Calculated properties

CaRhPd (Imma) | r²SCAN | permittivity at 633 nm (ε1): -11 | permittivity at 633 nm (ε2): 17
Ni₅Ga₆ (Immm, orthorhombic) | r²SCAN | plasma frequency: 4.81 eV | rms Fermi velocity: 5.34 ×10⁵ m/s | resistivity times mean free path: 12.1 ×10⁻¹⁶ Ω m² | lowest plasma frequency: 4.06 eV | highest plasma frequency: 5.16 eV | resistivity times mean free path along best axis: 10.8 ×10⁻¹⁶ Ω m²
KOsONBr5 (P-1) | r2SCAN+rVV10 | quadrupole coupling size (O): 5.11 MHz | highest NQR line (O): 1.53 MHz | field gradient Vzz (N): -2.76 ×10²¹ V/m² | field gradient's asymmetry (N): 0.04 | quadrupole coupling size (N): 1.37 MHz | highest NQR line (N): 1.04 MHz
Ca₃Cu₇Ga₂ (R3̄m, rhombohedral) | r²SCAN | mean Bader basin volume (Ca): 13.6 Å³ | mean Bader basin volume (Cu): 17.6 Å³ | mean Bader basin volume (Ga): 16.7 Å³